Simulation summary

Calculations on an In atom (in C2H7InNO; bonded to O and N, and to 2 O of the surface) of the adsorbed product of the step O-In(NMe2)2* + H2O → O-In(NMe2)(OH)* + HNMe2 (earlier: In(NMe2)3 monomer binds at O-H and loses NMe2 as HNMe2) on a-InGaZnO4 (6.9 OH/nm²) (adsorbed at an areal density of 0.86/nm²) with PBEsol ΔSCF on r2SCAN+rVV10 geometries (remark: its lab check passed, but had no case like this; one small patch, and a learned potential made the glass; the surface is metastable, as it has a lower form; the product may have lower forms) yield a ΔEB(In 3d5/2) relative to the substrate line of 0.92 eV.